Simulation summary

At the r²SCAN level, YAu2Be2 (I4/mmm) shows a density of 10.01 g/cm³, a cohesive energy of 4.19 eV/atom and a states at Fermi level of 0.56 per eV per atom. At the r²SCAN level, Al₄RhMn₃ (P4/mmm) shows a density of 5.71 g/cm³, an energy above competing phases of 56 meV/atom, a cohesive energy of 4.17 eV/atom and a states at Fermi level of 0.32 per eV per atom. At the r²SCAN+rVV10 level, CsLaCd2S4 (R-3m) shows a density of 4.53 g/cm³, an energy above competing phases of 45 meV/atom and a cohesive energy of 3.95 eV/atom. According to r²SCAN+U, Cr₂Fe₃Si₃O₁₂ garnet has a density of 4.55 g/cm³ and an energy above competing phases of 34 meV/atom. At the r²SCAN+U level, Fe₂PbF₆ (Fddd) shows a density of 5.27 g/cm³ and an energy above competing phases of 48 meV/atom. At the r²SCAN level, OsCoLaB₂ (I4̄m2) shows a density of 9.18 g/cm³, an energy above competing phases of 22 meV/atom, a cohesive energy of 6.29 eV/atom and a states at Fermi level of 0.22 per eV per atom. At the r²SCAN level, BaP2N4 (P-62m) shows a density of 4.59 g/cm³, an energy above competing phases of 7 meV/atom and a cohesive energy of 5.03 eV/atom. At the r²SCAN+U level, Cr₂RbCl₆ (I4̄) shows a density of 2.99 g/cm³ and an energy above competing phases of 111 meV/atom.